## rhombohedral AlInAsP in R3m
DFT (LDA) results
softest optical mode frequency at q = 0 (negative if unstable): 68.01 cm-1

## Ca3AsCl3 in Pm-3m
AM05 results
conduction-band effective mass: 0.42 m0

## rhombohedral Zr2CN in R-3m
optB88-vdW results
remark: doubtful: it includes the strain energy of another functional's geometry
formation enthalpy: -1.55 eV atom⁻¹

## cubic NiIrSi in F-43m
DFT-PBE results
softest optical mode frequency at q = 0 (negative if unstable): 181.2 cm-1

## trigonal ScIn3N4 in P3m1, on the lattice of In3AlN4
DFT-PBEsol results
conduction-band effective mass: 0.13 m0

## CoPbH3 in Cmcm, +1.2% biaxial strain in the (010) plane
rVV10 results
remark: doubtful
lattice parameter b: 13.92 Å
smallest first-neighbour distance of hydrogen: 0.901 Å

## rhombohedral IrGdSr2O6 in R-3
PBE+U results
length of lattice vector a: 5.947 Å
lattice parameter c: 14.14 Å

## Pt2SSe3 in Cm
DFT-HSE06 results
theoretical energy gap: 0.00 eV